Simulation summary

Ta$_{2}$Nb$_{3}$Mo$_{4}$ (P$\bar{3}$m1) by r²SCAN -> nearest neighbours (Nb–Mo) 2.73 Å, nearest neighbours (Mo–Mo) 2.75 Å, nearest neighbours (Ta–Mo) 2.77 Å
C$_{10}$H$_{8}$Cl$_{2}$MnN$_{2}$ (Pban) by r2SCAN+rVV10 -> nearest neighbours (H–C) 1.08 Å, nearest neighbours (N–C) 1.34 Å, nearest neighbours (C–C) 1.38 Å, nearest neighbours (N–Mn) 2.25 Å, nearest neighbours (Mn–Cl) 2.53 Å
Nd$_{3}$BeCrS$_{7}$ (P6$_{3}$) by r²SCAN -> nearest neighbours (Be–S) 2.10 Å, nearest neighbours (Cr–S) 2.41 Å, nearest neighbours (Nd–S) 2.76 Å
Cr$_{4}$GeS$_{8}$ (F$\bar{4}$3m) by r²SCAN -> nearest neighbours (Ge–S) 2.28 Å, nearest neighbours (Cr–S) 2.32 Å
NpAm$_{6}$O$_{12}$ (R$\bar{3}$) by r2SCAN+U -> nearest neighbours (Np–O) 2.16 Å, nearest neighbours (Am–O) 2.26 Å
Tl2InSnBr5 (Cmc21) by r2SCAN+rVV10 -> nearest neighbours (Sn–Br) 2.89 Å, nearest neighbours (In–Br) 3.12 Å, nearest neighbours (Tl–Br) 3.18 Å
MoCrIr$_{2}$ (Pmm2) by r²SCAN -> nearest neighbours (Cr–Ir) 2.66 Å, nearest neighbours (Mo–Ir) 2.67 Å
ErMn4Al8 (I4/mmm) by r²SCAN -> nearest neighbours (Mn–Mn) 2.54 Å, nearest neighbours (Mn–Al) 2.57 Å, nearest neighbours (Er–Al) 3.03 Å
Sr$_{6}$GaN$_{2}$ (C2/m) by r2SCAN+rVV10 -> nearest neighbours (Sr–N) 2.53 Å, nearest neighbours (Sr–Ga) 3.17 Å
SrMnAs$_{2}$ (P4/nmm) by r²SCAN -> nearest neighbours (Mn–As) 2.54 Å, nearest neighbours (As–As) 2.87 Å, nearest neighbours (Sr–As) 3.20 Å
Hf$_{2}$Zr$_{7}$ (P$\bar{6}$2m) by r²SCAN -> nearest neighbours (Hf–Zr) 2.97 Å, nearest neighbours (Zr–Zr) 3.05 Å
La$_{2}$NTe (P4/nmm) by r2SCAN+rVV10 -> nearest neighbours (La–N) 2.26 Å, nearest neighbours (La–Te) 3.36 Å